- RuO3 adsorbed on an aluminum-terminated RuAl(100) slab precovered with 16.7 oxygen atoms per nm², simulation cell of 1.07 nm² in the surface plane: rev-vdW-DF2 (remark: the surface itself rearranges; the layer rearranges into a lower form than its reference; an adsorbed state may be short-lived; the layer has a lower arrangement that the search missed) nearest-neighbour Ru_ads–Al_surf distance 2.50 Å, nearest-neighbour O_ads–Al_surf distance 1.78 Å, longest Ru-O bond length in the adsorbate 2.00 Å